Ru (space group Im-3m) by GFN1-xTB (tight binding) -> energy with respect to the hexagonal close-packed structure 557.0 meV/atom
bcc Fe (space group Im-3m), started as Fmmm by LDA (remark: doubtful: it includes the strain energy of another functional's geometry) -> energy with respect to the hexagonal close-packed structure 129.2 meV/atom
Cu (space group Fd-3m) by PET-MAD-S 1.6 (machine-learned potential) -> energy with respect to the hexagonal close-packed structure 156.9 meV/atom
fcc titanium by PET-MAD-S 1.6 (machine-learned potential) -> energy with respect to the hexagonal close-packed structure 63.70 meV/atom
Sc (scandium) (space group R-3m, No. 166) by SCAN (remark: doubtful: it includes the strain energy of another functional's geometry) -> energy with respect to the hexagonal close-packed structure 18.84 meV/atom
4H-silver (space group P63/mmc, No. 194), started as P63/mmc by TPSS (remark: doubtful: it includes the strain energy of another functional's geometry) -> energy with respect to the hexagonal close-packed structure -3.31 meV/atom
Hf (hafnium) (space group P6/mmm, No. 191) by PBE+SOC (remark: doubtful: it includes the strain energy of another functional's geometry) -> energy with respect to the hexagonal close-packed structure 48.95 meV/atom
Tl (space group Im-3m) by CHGNet 0.3.0 (machine-learned potential) -> energy with respect to the hexagonal close-packed structure 5.10 meV/atom